| formula | system | theory | result |
|---|---|---|---|
| Si0.5Ge0.5(100) (2×1), H-capped on every dimer atom, with 1.6 nm⁻² of extra O added | recoil ejection of SiO2 from the surface, kick along the outward normal to the group SiO2 as a whole with ligands that it shared with its neighbours, which has 1 Si-Si, 1 Si-Ge and 2 O-Si bonds to the surface and whose Si lies 2.70 Å below the highest atom, 1.22 nm² cell at 0 K, one trajectory after a recoil of 13.35 eV | r²SCAN molecular dynamics | SiO exit angle relative to the normal as it clears the surface 46 °; parallel kinetic energy E∥ of SiO on clearing the surface 0.54 eV; kinetic energy of the SiO group about its centre of mass as it comes free 0.19 eV; kinetic energy in the slab upon escape of the SiO species 1.95 eV; maximum displacement magnitude among slab atoms when the SiO has just cleared the surface 1.30 Å |
| reconstructed bare monoclinic HfO2(001), then sulfur-substituted (S for O, 11.4 per 100 Å²) | recoil ejection of Hf from the surface, Hf kicked along the outward surface normal with 21.3 eV, bonded by 2 Hf-O and 5 Hf-S bonds, 1.36 Å beneath the topmost atom, 1.06 nm² supercell, T = 0 K, single trajectory | r²SCAN molecular dynamics | HfS2 exit angle relative to the normal as it clears the surface 50 °; parallel kinetic energy E∥ of HfS2 on clearing the surface 0.77 eV; kinetic energy of the HfS2 group about its centre of mass as it comes free 4.19 eV; kinetic energy in the slab upon escape of the HfS2 species 2.97 eV; maximum displacement magnitude among slab atoms when the HfS2 has just cleared the surface 1.51 Å |